At the optB88-vdW//rev-vdW-DF2 level, Mo(111) with an adlayer of Cl atoms (slab area 1.2 × 10⁻¹⁴ cm² per cell) shows a mean formation energy per adsorbate (0.8 per nm², against Cl2(g)) of -3.02 eV, a mean formation energy per adsorbate (3.3 per nm², against Cl2(g)) of -3.11 eV, a mean formation energy per adsorbate (5.8 per nm², against Cl2(g)) of -3.13 eV, a mean formation energy per adsorbate (6.7 per nm², against Cl2(g)) of -3.07 eV, a mean formation energy per adsorbate (7.5 per nm², against Cl2(g)) of -2.96 eV and a mean formation energy per adsorbate (9.2 per nm², against Cl2(g)) of -2.68 eV. At the optB88-vdW//rev-vdW-DF2 level, an atomic Ti adlayer on Si-terminated C49-TiSi2(021) (a < c < b) (slab area 1.36 × 10⁻¹⁴ cm² per cell) (remark: not checked against measurements; the surface itself rearranges) shows a mean formation energy per adsorbate (5.2 per nm², against Ti(s)) of -0.17 eV. At the r2SCAN+rVV10//rev-vdW-DF2 level, an adlayer of dmpd on Ru(10-15) (1.69 nm² cell, dmpd: 2,4-dimethylpentadienyl) (remark: not checked against measurements) shows a mean formation energy per adsorbate (0.6 per nm², against CH4(g) and H2(g)) of 3.54 eV, a mean formation energy per adsorbate (1.2 per nm², against CH4(g) and H2(g)) of 3.73 eV, a mean formation energy per adsorbate (1.8 per nm², against CH4(g) and H2(g)) of 4.18 eV and a mean formation energy per adsorbate (2.4 per nm², against CH4(g) and H2(g)) of 4.69 eV. At the rev-vdW-DF2 level, NiSi(111) slab with Ni/Si termination and a SiCl adsorbate layer (slab area 1.16 × 10⁻¹⁴ cm² per cell) (remark: not checked against measurements) shows a mean formation energy per adsorbate (0.9 per nm², against SiH4(g), HCl(g) and H2(g)) of -1.88 eV, a mean formation energy per adsorbate (3.5 per nm², against SiH4(g), HCl(g) and H2(g)) of -1.63 eV, a mean formation energy per adsorbate (6.9 per nm², against SiH4(g), HCl(g) and H2(g)) of -1.35 eV, a mean formation energy per adsorbate (8.6 per nm², against SiH4(g), HCl(g) and H2(g)) of -1.25 eV and a mean formation energy per adsorbate (9.5 per nm², against SiH4(g), HCl(g) and H2(g)) of -1.13 eV. According to RPBE//rev-vdW-DF2, Si-terminated hexagonal MoSi2(10-11) with an adsorbed layer of SiCl (slab area 1.07 × 10⁻¹⁴ cm² per cell) (remark: not checked against measurements) has a mean formation energy per adsorbate (0.9 per nm², against SiH4(g), HCl(g) and H2(g)) of -1.22 eV, a mean formation energy per adsorbate (1.9 per nm², against SiH4(g), HCl(g) and H2(g)) of -1.23 eV, a mean formation energy per adsorbate (2.8 per nm², against SiH4(g), HCl(g) and H2(g)) of -1.24 eV, a mean formation energy per adsorbate (3.7 per nm², against SiH4(g), HCl(g) and H2(g)) of -1.10 eV, a mean formation energy per adsorbate (4.7 per nm², against SiH4(g), HCl(g) and H2(g)) of -1.03 eV and a mean formation energy per adsorbate (5.6 per nm², against SiH4(g), HCl(g) and H2(g)) of -0.97 eV.